Simulation summary

1. InCuSbS₄ (Imma, orthorhombic): PET-OMat-S (machine-learned potential) elastic Debye temperature 278.6 K
2. Pb₂GeTe₂Se (C2/c, monoclinic): PET-OMAD-S (machine-learned potential) elastic Debye temperature 189.2 K
3. MoGaO₃ (molybdenum gallium oxide) (C2/c, monoclinic): GGA-PBEsol (remark: not the ground state) elastic Debye temperature 381.1 K
4. Pb6S5 (C2/m): r²SCAN elastic Debye temperature 175.1 K
5. Ti₂Se₃ (titanium selenide) (P2₁/m, monoclinic): GGA-PBEsol elastic Debye temperature 325.1 K
6. ordered HgS₀.₇₅Te₀.₂₅ (Pmn2₁, orthorhombic): PET-OMat-S (machine-learned potential) elastic Debye temperature 148.9 K
7. ScGa₂CrO₆ (scandium gallium chromium oxide) (R3, rhombohedral): GGA-PBEsol elastic Debye temperature 610.3 K
8. Ni₃Ag₆InSb (nickel silver indium antimonide) (Cm, monoclinic): PET-OMat-S (machine-learned potential) elastic Debye temperature 208.8 K
9. intermetallic WMo₄Ni (P1̄, triclinic): r²SCAN elastic Debye temperature 381.0 K
10. SnCa₁₂Si₃O₄ (Pm, monoclinic): MACE-MPA-0 (machine-learned potential) (remark: doubtful) elastic Debye temperature 459.9 K
11. ordered Cs₀.₅Rb₀.₅Hg (P1̄, triclinic): PET-MAD-S 1.6 (machine-learned potential) elastic Debye temperature 87.28 K
12. Hf₂Mo₃Ge₄ (hafnium molybdenum germanide) (P2₁/c, monoclinic): GGA-PBEsol elastic Debye temperature 365.2 K
13. Ta3W2Mo2 (P-1): GGA-PBEsol elastic Debye temperature 330.1 K
14. intermetallic Ba₄InGa₃Bi₄ (P3m1, trigonal): PET-MAD-S 1.6 (machine-learned potential) elastic Debye temperature 158.2 K
15. SnGe₃STe₂Se (P1, triclinic): SG4 elastic Debye temperature 243.7 K
16. intermetallic Ta₃Ag₂ (Fmmm, orthorhombic): r²SCAN elastic Debye temperature 281.0 K
17. La₃SmN₄ (lanthanum samarium nitride) (Pm3̄m, cubic): MACE-MPA-0 (machine-learned potential) elastic Debye temperature 400.2 K
18. Mg₆TeSe₅ (C2/m, monoclinic): r²SCAN elastic Debye temperature 375.0 K
19. In5S7 (C2/m): GGA-PBEsol elastic Debye temperature 232.5 K
20. ordered PdSe₀.₂₅S₁.₇₅ (R3, rhombohedral): MACE-MPA-0 (machine-learned potential) elastic Debye temperature 219.3 K
21. SrPt2InSb (P21/m): GGA-PBEsol elastic Debye temperature 164.8 K
22. intermetallic IrRhAl₄ (C2/m, monoclinic): GGA-PBEsol elastic Debye temperature 507.8 K
23. NbV₃O₁₀ (niobium vanadium oxide) (Pm, monoclinic): PET-OMAD-S+D3(BJ) (machine-learned potential) elastic Debye temperature 457.3 K
24. RbZnP (rubidium zinc phosphide) (P6̄m2, hexagonal): GGA-PBEsol elastic Debye temperature 291.9 K
25. intermetallic La₈CuSn₂ (P1̄, triclinic): GGA-PBEsol elastic Debye temperature 139.6 K
26. La₄AuBr₅ (lanthanum gold bromide) (C2/m, monoclinic): GGA-PBEsol elastic Debye temperature 138.7 K
27. SrAgSbSe3 (P21/m): GGA-PBEsol elastic Debye temperature 212.8 K
28. ZrTi₂WC₄ (zirconium titanium tungsten carbide) (C2/m, monoclinic): GGA-PBEsol elastic Debye temperature 746.6 K
29. Nb2MoCo (Fm-3m): r²SCAN elastic Debye temperature 408.5 K
30. CaPdAs₂ (calcium palladium arsenide) (Cmcm, orthorhombic): GGA-PBEsol elastic Debye temperature 238.8 K
31. Rb4ZnP2 (R-3m): GGA-PBEsol elastic Debye temperature 159.6 K
32. Ga₂SiSe (I4̄2d, tetragonal): GGA-PBEsol elastic Debye temperature 323.6 K